Hf₃S₅Se (P3m1), Cl_{S} center (site 1 of 5), 1/20 substitution by PET-OMat-S+D3(BJ) (machine-learned potential) → substitutional energy -0.4 eV
AlAs₂B (I2₁2₁2₁), neutral V_{As} center (site 3 of 3), cell size N_atoms = 32 by DFT-r2SCAN → avg. 1NN radial relaxation around the defect (+ outward, − inward) 0.447 Å, max. displacement of host atoms 0.549 Å
wurtzite GaP (P63mc), (10-10) surface, 10.0 Å film by DFT-PBEsol → EA 3.9 eV; vs lab value: GaP (cubic, F-43m): electron affinity = 3.8 eV
(110)-oriented HP3-S₂Si surface, 7.8 Å thick by DFT-PBEsol → average nearest-neighbor distance ⟨d_NN⟩ 2.070 Å, height difference between the highest and lowest nuclei in the film 7.365 Å, shortest interatomic distance 1.947 Å
AlIn₂N₄Y (P3m1), neutral V_{In} center (site 2 of 2), biaxial ε_∥ = +1.5%, (0001) plane in the ordered lattice's basis, cell size 32 atoms, μ_i at pure-element values by PET-OMat-S (machine-learned potential) → formation enthalpy 5.8 eV
(110)-oriented rock-salt PbSe surface, 4.3 Å thick by DFT-PBEsol → computed VBM–CBM gap 1.5 eV; vs lab value: bulk PbSe (halite, Fm-3m): band gap = 0.26 eV (298 K)
N₄Zr₃ (I4̄3d), neutral V_{Zr} center, cell size N_atoms = 28 by DFT-PBEsol → computed largest E_g near the Fermi energy 1.699 eV, computed energy of the lowest unoccupied state relative to the highest occupied state 0.000 eV; vs lab value: undoped N4Zr3 (cubic Th3P4 type, I-43d): band gap = 1.6 eV (direct; spectroscopy combined with theory, soft X-ray spectroscopy)
ordered SrZr₀.₅Ti₀.₅O₃ (P4mm) by RPBE → computed VBM–CBM gap 2.6 eV